At the PBEsol level, Sr₃SnTi₂O₉ (Cmmm, #65) shows a ΔE_f of -2.95 eV atom⁻¹.
According to rev-vdW-DF2, Na₃AgIn₂ (Fd3̄m, #227) (remark: doubtful: it includes the strain energy of another functional's geometry) has a ΔE_f of -0.10 eV atom⁻¹.